Simulation summary

La5Sn3Br in P63/mcm, hexagonal, v_La^{0} (7-fold site), 36-atom supercell | PBEsol | DOS within ~0.4 eV of EF: 0.820 states/eV per atom
In2GaAl2Sb5 in I-4m2, tetragonal | PET-OMAD-S+D3(BJ) (machine-learned potential) | cell volume per atom: 30.0 Å³/atom
UO2F2 in R-3m, rhombohedral, two-dimensional structure, 3 ML | TASK | ionization potential: 9.20 eV
Hf2Ti3Al2C3 in R-3m, rhombohedral | r2SCAN | cell parameter a: 3.159 Å | lattice constant c: 49.43 Å
ZrVMoGe2 in Pmc21, orthorhombic | LAK (remark: doubtful: it includes the strain energy of another functional's geometry) | mixing enthalpy with respect to P4/mbm V2MoGe2 and P4/mbm Zr2MoGe2: 69.89 meV/atom
MnFeGe in Pnma, orthorhombic, Si_Ge, 25% Si substitution | r2SCAN | DOS within ~0.4 eV of EF: 0.366 states/eV per atom | spin polarization near EF: -29.33 % | total spin magnetic moment of the cell: 20.57 μB | largest atomic spin magnetic moment: 3.265 μB
HfTi2VSe8 in P2/m, sheet, 1 layer | r2SCAN+D3(BJ) | work function: 5.73 eV
Rb2Cd2OSe2 in C2/m, monoclinic, P_Se, 1 in every 8 substituted | DD-RSH-CAM (remark: doubtful) | theoretical width of the largest electronic gap close to EF: 1.530 eV
LiSr2RuO6 in Fm-3m, cubic, v_Li^{0}, 40-atom supercell | PBEsol+DMFT | largest persistent d-electron local moment in the paramagnet: 0.322 μB | highest instantaneous on-site magnetic moment of the d electrons: 1.726 μB
LaRhAsO in P4/nmm, tetragonal | PBEsol | lowest ω_opt(Γ) (< 0 if imaginary): 66.52 1/cm
Al7InB2N4As6 in Pm, monoclinic | r2SCAN (remark: doubtful: it includes the strain energy of another functional's geometry) | ΔEf: -0.43 eV per atom
Ba4SrAu in P21/m, monoclinic, Ga_Au, 1 in every 4 substituted | r2SCAN (remark: doubtful) | total spin magnetic moment of the cell: 1.993 μB